Ga3AlAs2Sb2 (R3m, rhombohedral), uniaxial strain ∥ [1-100]: -2% | GAM | lowest zone-centre optic mode frequency (negative when imaginary) 42.76 cm-1